GeS (germanium monosulfide), 2D form, in the unit cell of GeSe
functional: HSE06
computed minimum direct band gap: 2.129 eV

Zn4SSeTe2 (Pm)
functional: PET-OMat-S+D3(BJ) (machine-learned potential)
remark: without LO-TO splitting
highest Γ-point phonon frequency: 293 cm^-1

hcp aluminum (P6$_{3}$/mmc), +1% (0001) biaxial strain
functional: PBE
remark: without LO-TO splitting
highest Γ-point phonon frequency: 306 cm^-1

AgAu2 (Cmcm)
functional: revTPSS
remark: doubtful: it includes the strain energy of another functional's geometry
E$_{form}$: -0.02 eV per atom